[DD-PBE0 on HSE06 geometries] hafnium zirconate (Pc, monoclinic), lanthanum incorporated on the zirconium sublattice (LaZr), polar orthorhombic phase, Hf and Zr in alternate (001) planes, charge +1, spin 1, about C1 symmetry, nucleus: La with 8 O at 2.29 to 3.00 Å, part of the defect, 4.72 Å from the atom with the most spin (remark: a lower, rearranged state exists; the defect's images may have set the spin's place; the isotropic part lacks core polarization): A_iso(¹³⁹La) = 65.1 MHz, anisotropic HF constant b of ¹³⁹La (defined by A∥ = a + 2b) = 22.0 MHz
[rev-vdW-DF2//r2SCAN+rVV10] SiMe3(NMe2) adsorbed on amorphous Al2O3 with 7.2 OH per nm², coverage 0.90 per nm², intact (remark: not checked against measurements; one small patch, and a learned potential made the glass; the surface is metastable, as it has a lower form): E_slab+ads − E_slab − E_ads,free = -1.04 eV
[ωB97M-V//r2SCAN+rVV10] α-cristobalite SiO2(101) with 4.9 single silanols per nm², reaction O-HfBr3* + H2S → O-HfBr2(SH)* + HBr (co-reactant's ligand exchange; following O-H* + HfBr4 → O-HfBr3* + HBr; the grafted Hf is bonded to one O and one OH of the surface), 1.63 nm² cell (remark: not checked against measurements): E_ads before reaction (negative = bound) = -0.51 eV, energy of the separated products relative to the separated reactants = 0.70 eV, reaction energy from separated reactants to separated products, best site found = 0.63 eV, product-complex energy relative to the separated reactants (products adsorbed, not yet desorbed) = 0.45 eV, ΔE_des of the gaseous product = 0.25 eV
[DFT (r2SCAN)] low-density amorphous InGaZnO4 (4.75 g/cm³), O atom (bonded to 1 In, 1 Ga and 1 Zn; 2.85 Å from the defect) at interstitial H (charge -1; as H on metal; nearest metals Zn at 1.6 Å, In at 2.1 Å, Zn at 2.1 Å, Ga at 3.0 Å and In at 3.2 Å) (remark: not checked against measurements; a learned potential made the glass; usually not the lowest form at this charge; without the cell's charged background, about 0.2 eV higher per unit of positive charge; with the core hole its sign may differ): O 1s binding energy shift without final-state effects, relative to the O average in the defect-free film = 0.04 eV, initial-state oxygen 1s core-electron binding energy minus that of the same atom without the defect = -0.17 eV
[r2SCAN on HSE06 geometries] diamond cubic elemental silicon, substitutional scandium atom (ScSi), charge 0, spin 1/2, about Cs symmetry, nucleus: Si with 4 Si at 2.35 to 2.36 Å, 5.56 Å from the atom with the most spin, mean of 3 alike (remark: sensitive to the k-mesh): spin-up minus spin-down electron count in the atom's Voronoi cell = 0.022 electrons
[DFT (LDA)] AlN:B (8.33 cat%), layered hexagonal structure with the layers fixed flat, ε_xx = ε_yy = -2% referred to the wurtzite phase's (0001) plane, one SQS realization, Al44B4N48 (remark: not checked against measurements): total energy relative to the wurtzite-structure film = 521.4 meV per formula unit
[ωB97M-V//ωB97X-D3(BJ)] Br + SiH3CH3 → HBr + SiH2CH3 (abstraction, gas phase): H(products) − H(reactants) at 298 K = 33.0 kJ mol⁻¹, reaction Gibbs energy Δ_rG at 100 °C and 1 bar = 19.5 kJ mol⁻¹, reaction Gibbs energy Δ_rG at 200 °C and 1 bar = 15.8 kJ mol⁻¹, reaction Gibbs energy Δ_rG at 300 °C and 1 bar = 12.1 kJ mol⁻¹, reaction Gibbs energy Δ_rG at 400 °C and 1 bar = 8.4 kJ mol⁻¹
[DFT (r2SCAN)] amorphous In-Zn-O with In:Zn = 1:3, In atom (bonded to 5 O; 2.79 Å from the defect) at interstitial H (charge -1; as a hydroxyl; nearest metals Zn at 2.2 Å, Zn at 2.3 Å, Zn at 2.4 Å, Zn at 2.6 Å and In at 2.8 Å) (remark: such values missed their lab check, which had only other elements; a learned potential made the glass; it may ionize in a larger cell; metals trap two of the electrons, and in HSE06 such forms are almost never as stable as charge +1): C_Q (e²qQ/h) of ¹¹⁵In = -275 MHz, η (EFG) = 0.31
[ωB97M-V//ωB97X-D3(BJ)] gaseous Al(NEt2)3, name: tris(diethylamido)aluminium: ionisation energy (vertical) = 7.61 eV
[r2SCAN+rVV10] 2D NbOCl2 (monolayer, NbOI2 prototype), at +2% biaxial strain, uniform polarization reversal at fixed lattice, s is the path length over all atoms (remark: not checked against measurements): polar displacement of the metals along the metal-oxygen chain axis at s = 0.06 Å = 0.17 Å, polar displacement of the metals along the metal-oxygen chain axis at s = 0.13 Å = 0.14 Å, polar displacement of the metals along the metal-oxygen chain axis at s = 0.2 Å = 0.09 Å, polar displacement of the metals along the metal-oxygen chain axis at s = 0.3 Å = 0.03 Å, polar displacement of the metals along the metal-oxygen chain axis at s = 0.39 Å = 0.00 Å
[ωB97M-V//ωB97X-D3(BJ)] gaseous SiH3(CH2tBu), name: (neopentyl)silane (remark: not checked against measurements): ionisation energy (vertical) = 10.42 eV, ionization energy (adiabatic) = 9.43 eV
[ωB97M(2)//PBE0-D3(BJ)] the gas-phase reaction In(OiPr)3 → InH(OiPr)2 + Me2CO (remark: not checked against measurements): H_TS − H_reactants at 298 K, single step = 124.0 kJ mol⁻¹